DFT results

At the ωB97M(2)//PBE0-D3(BJ) level, the gas-phase reaction NbCl5(OMe2) → NbCl5 + Me2O (remark: not checked against measurements) shows a bond dissociation enthalpy at 298 K of 79.8 kJ/mol.
According to CCSD(T)//PBE0-D3(BJ), the gas-phase reaction InMe3(PH3) → InMe3 + PH3 has a bond dissociation enthalpy at 298 K of 29.2 kJ/mol.
According to ωB97M(2)//PBE0-D3(BJ), the gas-phase reaction GeF4(NH2Me) → GeF4 + MeNH2 (remark: not checked against measurements) has a bond dissociation enthalpy at 298 K of 85.7 kJ/mol.
According to r2SCAN-D4//PBE0-D3(BJ), the gas-phase reaction ReCp(CO)2(NH3) → ReCp(CO)2 + NH3 (remark: not checked against measurements) has a bond dissociation enthalpy at 298 K of 158.4 kJ/mol.
According to ωB97M-V//PBE0-D3(BJ), the gas-phase reaction Zr(NMe2)3(NEtMe) → Zr(NMe2)2(NEtMe) + NMe2 (remark: not checked against measurements) has a bond dissociation enthalpy at 298 K of 373.3 kJ/mol, a free energy change ΔG for the reaction at 298 K, 1 bar of 314 kJ/mol, a free energy change ΔG for the reaction at 500 K, 1 bar of 273 kJ/mol and a free energy change ΔG for the reaction at 700 K, 1 bar of 233 kJ/mol.
According to PBE0-D3(BJ), the gas-phase reaction Zr(iBu)(NMe2)3 → Zr(NMe2)3 + iBu (remark: not checked against measurements) has a bond dissociation enthalpy at 298 K of 280.9 kJ/mol and an entropy change of the reaction at 298 K and 1 bar of 194 J/(mol K).
According to ωB97M-V//PBE0-D3(BJ), the gas-phase reaction Sc(iPr-fmd)3 → Sc(iPr-fmd)2 + iPr-fmd (iPr-fmd: N,N'-diisopropylformamidinato) (remark: not checked against measurements) has a bond dissociation enthalpy at 298 K of 480.9 kJ/mol, a free energy change ΔG for the reaction at 298 K, 1 bar of 403 kJ/mol, a free energy change ΔG for the reaction at 500 K, 1 bar of 349 kJ/mol and a free energy change ΔG for the reaction at 700 K, 1 bar of 296 kJ/mol.
According to r2SCAN-D4//PBE0-D3(BJ), the gas-phase reaction Mo(NtBu)2(Me-amd)2 → Mo(NtBu)2(Me-amd) + Me-amd (Me-amd: N,N'-dimethylacetamidinato) (remark: not checked against measurements) has a bond dissociation enthalpy at 298 K of 278.7 kJ/mol.
According to ωB97M-V//PBE0-D3(BJ), the gas-phase reaction HfCl3(OPh) → HfCl3 + OPh (remark: not checked against measurements) has a bond dissociation enthalpy at 298 K of 435.9 kJ/mol, a free energy change ΔG for the reaction at 298 K, 1 bar of 388 kJ/mol, a free energy change ΔG for the reaction at 500 K, 1 bar of 353 kJ/mol and a free energy change ΔG for the reaction at 700 K, 1 bar of 319 kJ/mol.
According to PBE0-D3(BJ), the gas-phase reaction Rh(MeCp)(chd) → Rh(MeCp) + chd (chd: 1,3-cyclohexadiene) (remark: not checked against measurements) has a bond dissociation enthalpy at 298 K of 332.0 kJ/mol and an entropy change of the reaction at 298 K and 1 bar of 212 J/(mol K).
According to r2SCAN-D4//PBE0-D3(BJ), the gas-phase reaction SnF4(SMe2) → SnF4 + Me2S (remark: not checked against measurements) has a bond dissociation enthalpy at 298 K of 104.5 kJ/mol.
At the CCSD(T)//PBE0-D3(BJ) level, the gas-phase reaction BiFCl2 → BiCl2 + F (remark: not checked against measurements) shows a bond dissociation enthalpy at 298 K of 397.0 kJ/mol.